| compound | space group | method | calculated Eg^dir [eV] |
|---|---|---|---|
| RuSr2H6 | Fm-3m | HSE06 | 3.71 |
| SnMgNa2 | P6_3/mmc | r2SCAN+rVV10 | 0.51 |
| AuKSe2 | P4/mbm | HSE06 | 1.90 |
| Ag2CeBaO4 | C2/m | r2SCAN | 2.04 |